Computed values

According to DFT-r2SCAN, ScZrTaO$_{6}$ (P4$_{2}$nm, no. 102) (+1.2% biaxial strain in the (001) plane) has a lowest zone-centre optic mode frequency (negative when imaginary) of 61.05 cm⁻¹.